{"compound": "CsRhF6", "space_group": "R-3", "method": "r²SCAN + SOC", "magnetocrystalline anisotropy K [MJ/m³]": 1.35, "E_MCA [meV per magnetic atom]": 1.2}
{"compound": "rhombohedral Zr3Co8Al", "space_group": "R3m", "method": "r²SCAN + SOC", "magnetocrystalline anisotropy K [MJ/m³]": 0.092, "E_MCA [meV per magnetic atom]": 0.012, "magnetocrystalline anisotropy field μ₀H_A [T]": 0.36, "magnetic hardness parameter κ": 0.53, "upper limit of the energy product [kJ/m³]": 81}
{"compound": "tetragonal Ti4MoCo5", "space_group": "P4/mmm", "method": "r²SCAN + SOC", "magnetocrystalline anisotropy K [MJ/m³]": 0.13, "E_MCA [meV per magnetic atom]": 0.022, "magnetocrystalline anisotropy field μ₀H_A [T]": 0.61, "magnetic hardness parameter κ": 0.75, "upper limit of the energy product [kJ/m³]": 58}
{"compound": "orthorhombic VPt3", "space_group": "Pmmn", "method": "r²SCAN + SOC", "magnetocrystalline anisotropy K [MJ/m³]": 3.92, "E_MCA [meV per magnetic atom]": 1.4}
{"compound": "MgMn3Rh4", "space_group": "Pmmm", "method": "r²SCAN + SOC", "magnetocrystalline anisotropy K [MJ/m³]": 0.70, "E_MCA [meV per magnetic atom]": 0.16}
{"compound": "orthorhombic Sc2Co2Ge", "space_group": "Immm", "method": "r²SCAN + SOC", "magnetocrystalline anisotropy K [MJ/m³]": 0.44, "E_MCA [meV per magnetic atom]": 0.11}
{"compound": "MnCl2·H2O", "space_group": "Pnma", "method": "r²SCAN + SOC", "magnetocrystalline anisotropy K [MJ/m³]": 0.0082, "E_MCA [meV per magnetic atom]": 0.0048}
{"compound": "trigonal NbMo3Fe8", "space_group": "P3m1", "method": "r²SCAN + SOC", "magnetocrystalline anisotropy K [MJ/m³]": -0.24, "E_MCA [meV per magnetic atom]": -0.030}
{"compound": "hexagonal Sc2Fe3Si", "space_group": "P6_3/mmc", "method": "r²SCAN + SOC", "magnetocrystalline anisotropy K [MJ/m³]": 0.47, "E_MCA [meV per magnetic atom]": 0.084}
{"compound": "orthorhombic ScCo", "space_group": "Cmcm", "method": "r²SCAN + SOC", "magnetocrystalline anisotropy K [MJ/m³]": 0.0045, "E_MCA [meV per magnetic atom]": 0.0010}
{"compound": "monoclinic CaTcCl6", "space_group": "C2/m", "method": "r²SCAN + SOC", "magnetocrystalline anisotropy K [MJ/m³]": 0.0098, "E_MCA [meV per magnetic atom]": 0.014}
{"compound": "Sc2MnSnC", "space_group": "P4/mmm", "method": "r²SCAN + SOC", "magnetocrystalline anisotropy K [MJ/m³]": 0.29}
{"compound": "orthorhombic Fe3CoPt4", "space_group": "Pmma", "method": "r²SCAN + SOC", "magnetocrystalline anisotropy K [MJ/m³]": 0.36, "E_MCA [meV per magnetic atom]": 0.061}
{"compound": "tetragonal Co2VGa", "space_group": "P4/mmm", "method": "r²SCAN + SOC", "magnetocrystalline anisotropy K [MJ/m³]": 0.090, "E_MCA [meV per magnetic atom]": 0.013, "magnetocrystalline anisotropy field μ₀H_A [T]": 0.42, "magnetic hardness parameter κ": 0.63, "upper limit of the energy product [kJ/m³]": 57}
{"compound": "Ni14RuIr", "space_group": "Amm2", "method": "r²SCAN + SOC", "magnetocrystalline anisotropy K [MJ/m³]": 0.027, "E_MCA [meV per magnetic atom]": 0.0020}
{"compound": "trigonal CrMnAl", "space_group": "P3m1", "method": "r²SCAN + SOC", "magnetocrystalline anisotropy K [MJ/m³]": 0.060, "E_MCA [meV per magnetic atom]": 0.0079}